Q: What does LDA give for Pb substituting for In in HInO2 [P213] (1 in 8) (remark: doubtful: it includes the strain energy of another functional's geometry)?
A: The substitution energy is 2.26 eV.

Q: What does PBEsol give for Cr substituting for Ru in FeSi-type RuSi [P213] (1 in 16)?
A: The substitution energy is 0.76 eV.

Q: What does HSE06 give for a substitutional Ge impurity at the Nb site (Ge_{Nb}) in KNaLaNbO5 [P4/nmm, #129] (1 in 4)?
A: The substitution energy is 6.55 eV.

Q: What does OFR2 give for Ti substituting for Hf in Hf2NbPd9 [P4/mmm] (1 in 4) (remark: doubtful: it includes the strain energy of another functional's geometry)?
A: The substitution energy is 0.73 eV.

Q: What does r2SCAN give for a substitutional Hf impurity at the Nb site (Hf_{Nb}) in titanium niobium gallium carbide TiNbGaC [P-6m2, #187] (1 in 8)?
A: The substitution energy is -0.27 eV.

Task: estimate the LDA result for a substitutional La impurity at the Sc site (La_{Sc}) (next to 8 Mg and 6 Sc) in CaMg5Sc4 intermetallic [P4/mmm, #123] (1 in 16) (remark: doubtful: it includes the strain energy of another functional's geometry).
Answer: substitution energy 0.16 eV

Task: estimate the r2SCAN+SOC result for a substitutional Sn impurity at the W site (Sn_{W}) in barium tungsten oxide BaW4O12 [Im-3m, #229] (1 in 8) (remark: doubtful).
Answer: substitution energy 2.47 eV

Task: estimate the HSE06 result for Cu substituting for Si in Sc5Si3 [P63/mcm] (1 in 12) (remark: doubtful: it includes the strain energy of another functional's geometry).
Answer: substitution energy 2.20 eV